{"formula": "TiZrSnS6", "sg": "Cm", "xc": "DFT (LDA)", "remark": "doubtful: it includes the strain energy of another functional's geometry", "E_mix (ref. TiSn2S6 and TiZr2S6, both C2/m) [meV per atom]": 11.72}